Calculated properties

NbWSe4 (niobium tungsten selenide) (Cm)
functional: rev-vdW-DF2
calculated band gap: 0.00 eV

intermetallic Ta2TiNb12 (I4/m)
functional: DFT-r2SCAN
calculated band gap: 0.00 eV

Cd2OTe (I-42d), (110) surface, 6.1 Å film
functional: TM
calculated band gap: 0.97 eV

CuPtBiS3 (P212121)
functional: HISS
calculated band gap: 1.81 eV

Ru3PtGeSi3, (110) thin film, approx. thickness 11 Å, Ga instead of the outermost Si
functional: HISS
calculated band gap: 0.00 eV

In3AlGaSbAs4 (Cm)
functional: evGW0@r2SCAN
calculated band gap: 0.73 eV

intermetallic MnCo2PtNi4 (P-4m2)
functional: DFT-r2SCAN
calculated band gap: 0.00 eV

NiWO4 (P2/c), (010) surface, 5.6 Å film
functional: GW (G0W0@r2SCAN)
remark: not the ground state
calculated band gap: 5.19 eV
experiment: bulk NiWO4 (wolframite, P2/c): band gap 2.97 eV

PbCdSnTe3 (lead cadmium tin telluride) (Imm2), (0 1 0) slab, t_film = 12.6 Å
functional: DFT-HSE06
calculated band gap: 0.35 eV

SrSn2Se3 (P-3m1), (10-10) surface, 7.4 Å film
functional: GW (G0W0@r2SCAN)
calculated band gap: 1.54 eV

intermetallic RhPd8 (I4/mmm), (1 1 0) slab, t_film = 11.6 Å
functional: DFT-HSE06
calculated band gap: 0.00 eV

Zr3VIn2C2 (zirconium vanadium indium carbide) (P3m1), (11-20) slab, t_film = 6.5 Å
functional: DFT (LDA)
calculated band gap: 0.00 eV

YbAuSb (P63mc), (10-10) surface, 12.1 Å film
functional: DFT-r2SCAN
calculated band gap: 0.00 eV

PbO (lead oxide) (P6_3mc), two-dimensional structure, 2-layer-thick film
functional: DFT-HSE06
calculated band gap: 2.85 eV
experiment: bulk PbO (phase not stated): band gap 1.9 eV (298 K)

intermetallic MgRuNiAl (F-43m)
functional: DFT-PBEsol
calculated band gap: 0.00 eV

intermetallic CaAu3Sn3 (P2_1/m), (0 1 0) slab, t_film = 7.0 Å
functional: DFT-r2SCAN
calculated band gap: 0.00 eV

MnTa2S6 (manganese tantalum sulfide) (C2/m)
functional: HSEsol
calculated band gap: 0.00 eV

Ba2SeTe (P4/mmm), (1 1 0) slab, t_film = 6.8 Å
functional: TASK
calculated band gap: 3.45 eV

CdI2-type VBr2 (P-3m1), sheet, 2 layers
functional: GW (G0W0@r2SCAN)
remark: not the ground state
calculated band gap: 4.32 eV

fluorite PaO2
functional: HISS
calculated band gap: 0.00 eV

BiSb3Se4Cl4 (Cm)
functional: DFT (LDA)
calculated band gap: 0.64 eV

Ti3Cu (P4/mmm), (110) surface, 6.1 Å film
functional: DFT-HSE06
calculated band gap: 0.00 eV

Cs2ScAgF6 (Fm-3m), (110) surface, 6.3 Å film
functional: DFT-PBEsol
calculated band gap: 3.14 eV

Pb2GeBr6 (P-31m)
functional: vdW-DF3-opt1
calculated band gap: 2.09 eV